DFT results

When a neutral Mg interstitial in MgNi2AsO6 in R3 (40-atom cell) is calculated with HSE, the electronic DOS in a window of about ±0.4 eV centered on the Fermi energy is 0.097 states/eV per atom, the spin polarization P close to the Fermi level is 100 %, the net magnetic moment of the simulation cell (spin only) is 14 μB and the maximum local spin moment is 1.675 μB.
We ran vdW-DF2 on O incorporated on the N sublattice (next to 2 Nb and 4 Ti) in Ti3Nb2C2N3 in I4/mmm (1 out of 15) and found that its electronic DOS in a window of about ±0.4 eV centered on the Fermi energy is 0.411 states/eV per atom.